Within r2SCAN, the AlTiNbO$_{6}$ (110) surface (No. 102) (terminated by 3 O over Al$_{2}$Ti$_{2}$Nb$_{2}$O$_{6}$) is found to have a computed gap at face of 2.20 eV.
the PdPt$_{2}$F$_{9}$ (101) surface (No. 5) (terminated by PtF$_{2}$ over F) was studied in r2SCAN, where its computed gap at face equals 0.00 eV.
the SrS$_{3}$ (001) surface (No. 113) (terminated by 2 S over S) was studied in r2SCAN, where its computed gap at face equals 1.38 eV.
the KGdPdO$_{3}$ (100) surface (No. 12) (terminated by O over GdO) was studied in r2SCAN, where its computed gap at face equals 0.99 eV.
The (10-1) surface of titanite-type CaGe2O5 (C2/c) (ending in half a plane of GeO2 over O) was studied in r2SCAN, where its computed gap at face equals 3.47 eV.
Within r2SCAN, the (210) surface of rock-salt MgS (Fm-3m) (ending in half a plane of MgS over MgS) is found to have a computed gap at face of 3.21 eV.
the NbVF$_{6}$ (011) surface (No. 2) (terminated by F over 2 F) was studied in r2SCAN+U, where its computed gap at face equals 0.23 eV.
The (0001) surface of PbSb2O6-type SrSb2O6 (P-31m) (ending in half a plane of Sr over 3 O) was studied in r2SCAN, where its computed gap at face equals 3.49 eV.
Within r2SCAN, a (121) slab of sinhalite (MgAlBO$_{4}$) (terminated by a half layer of O over 3 O) is found to have a computed gap at face of 4.43 eV.
Within r2SCAN, the Ca$_{2}$MgO$_{3}$ (21$\bar{3}$2) surface (No. 164) (terminated by Ca$_{2}$MgO$_{3}$ over Ca$_{2}$MgO$_{3}$) is found to have a computed gap at face of 3.50 eV.
Within r2SCAN, the La$_{4}$Cu$_{6}$MnS$_{10}$ (1$\bar{1}$3) surface (No. 2) (terminated by 2 S over La) is found to have a computed gap at face of 1.43 eV.
the Ag$_{2}$CdSiTe$_{2}$Se$_{2}$ (001) surface (No. 5) (terminated by a half layer of Cd over Te) was studied in r2SCAN+rVV10, where its computed gap at face equals 0.70 eV.